Q: What does LDA give for Na3ThCl7 (space group P63mc) (compare: mixture)?
A: The calculated Kohn–Sham gap in the local-density approximation (LDA) is 3.98 eV.